Calculated properties

Q: What does LAK ΔSCF on r²SCAN geometries give for an O atom (neighbours Ga at 2.02 Å (which has 5 O), In at 2.06 Å (5 O), In at 2.12 Å (5 O), Zn at 2.40 Å (5 O); 2.55 Å from the defect) at an O vacancy holding two H (charge 0; as two H on metals; the missing O was bonded to 1 In, 1 Ga and 1 Zn; nearest metals Ga at 1.8 Å, Zn at 2.2 Å, In at 2.3 Å, Zn at 2.8 Å and Ga at 3.6 Å) in a-InGaZnO<sub>4</sub> (remark: not checked against measurements; a learned potential made the glass; includes a lasting rearrangement of the glass)?
A: The ΔE<sub>B</sub>(O 1s) with respect to the pristine-film O average is -0.57 eV.